With GGA-PBEsol, we obtain for RbAgF2 [R-3m, no. 166] a low-frequency dielectric constant of 3.9.
Calculations on Mg6Ir4ZnCdSi4 [Cm, no. 8] with optPBE-vdW yield a N(E) within ~0.4 eV of E_F of 0.226 states/eV per atom.
With GGA-PBEsol, we obtain for a substitutional selenium impurity at the oxygen site (site 1 of 4) in SrGa4O7 [C2/c, no. 15] (1 in 14) a theoretical widest gap in the density of states around E_F of 1.194 eV and a theoretical HOMO-LUMO energy gap ΔE_HL of 1.194 eV.
With SevenNet-0 (machine-learned potential), we obtain for Co2Ni3Al3 [Amm2, no. 38] (remark: doubtful: it relaxed to a cell whose proportions differ from the given one's by over 8%) an isotropic aggregate V_S of 2.636 km s⁻¹ and a Θ_D (elastic) of 389.9 K.
With HISS, we obtain for thortveitite-type In2Ge2O7 [C2/m] a theoretical widest gap in the density of states around E_F of 5.123 eV and a theoretical HOMO-LUMO energy gap ΔE_HL of 5.123 eV. Measurements on it find a band gap of 4.43 eV.
Calculations on a substitutional bromine impurity at the oxygen site in alpha-Ga2O3 [R-3c, no. 167] (1 in 24) with HSE (remark: doubtful: it includes the strain energy of another functional's geometry) yield a substitution energy of 7.68 eV.
With HSE, we obtain for a neutral Pt vacancy in PtCu [I41/amd] (32-atom cell) a N(E) within ~0.4 eV of E_F of 0.442 states/eV per atom.
Calculations on a substitutional phosphorus impurity at the antimony site in CuSbF6 [Fm-3m, no. 225] (1 in 4) with GGA-PBEsol yield a N(E) within ~0.4 eV of E_F of 0.227 states/eV per atom, a spin polarization P close to the Fermi level of -43.16 %, a net μ_spin per cell of 0.785 μ_B and a highest spin magnetic moment among all atomic sites of 0.233 μ_B.
With r²SCAN, we obtain for the (001) surface of CrAu8Ag2 [P-1] (7.6 Å film) (remark: not the ground state; doubtful: it includes the strain energy of another functional's geometry) an E_surf of 1.10 J/m².
Calculations on Pb substituting for In in Cd2In3AlO8 [R-3m] (1 in 6) with vdW-DF2 (remark: doubtful: it includes the strain energy of another functional's geometry) yield a substitution energy of 2.10 eV.
Calculations on a substitutional lutetium impurity at the hafnium site in Hf2Si [I4/mcm, no. 140] (1 in 16) with SevenNet-0 (machine-learned potential) yield a substitution energy of 0.54 eV.
With r2SCAN+SOC, we obtain for a neutral vacant titanium site (site 2 of 2) in HfTi4C5 [C2/m, no. 12] (30-atom cell) a N(E) within ~0.4 eV of E_F of 0.259 states/eV per atom.
Calculations on a (100)-oriented Ga2BAs2Sb surface [Imm2, no. 44] (7.8 Å film) with HSEsol+SOC yield an electron affinity of 4.31 eV.
Calculations on the (100) surface of Cs2NiCl5 [I4mm] (7.2 Å film) with GGA-PBEsol yield an ionization potential of 6.07 eV.
Calculations on VP2S6 [R3, no. 146] with r2SCAN+D3(BJ) yield a highest spin magnetic moment among all atomic sites of 1.358 μ_B.
Calculations on a (100)-oriented IrCo7Ni2 surface [C2/m, no. 12] (6.2 Å film) with HISS (remark: doubtful) yield a work function Φ of 4.55 eV.
Calculations on an isolated sheet of SiSbTe3 [R-3, no. 148] (2 layers) with r2SCAN+D3(BJ) yield a mean nearest-neighbour distance of 2.591 Å, a thickness excluding van der Waals radii of 11.15 Å and a mean spacing of neighbouring layers of 7.239 Å.
With r²SCAN, we obtain for the (010) surface of Mg2HgSe3 [Cc] (6.4 Å film) a theoretical direct gap E_g,dir of 2.332 eV.
Calculations on a (10-11)-oriented Ca4S3 surface [R-3m, no. 166] (10.2 Å film) with DFT-LDA yield a N(E) within ~0.2 eV of E_F of 0.381 states/eV per atom.
Calculations on Ge2SbAsF10 [P1] with DFT-LDA (remark: doubtful) yield an average electron effective mass of 1.15 m_0.
With OFR2, we obtain for a substitutional cadmium impurity at the silver site (site 2 of 2) in AuAg2GeSe4 [I-4, no. 82] (1 in 8) (remark: doubtful: it includes the strain energy of another functional's geometry) a substitution energy of -1.10 eV.
With HSE, we obtain for a (11-20)-oriented RbNaTeBr6 surface [P312, no. 149] (14.7 Å film) a theoretical band-gap energy of 2.18 eV.
With r²SCAN, we obtain for W substituting for Mo (site 2 of 3) in Mo5Ir4Rh [P4/mmm] (10% W) a N(E) within ~0.4 eV of E_F of 0.573 states/eV per atom.
Calculations on Nb substituting for V (6-fold site) in V3Mo3B4 [C2] (1 in 9) with HSE yield a N(E) within ~0.4 eV of E_F of 0.325 states/eV per atom.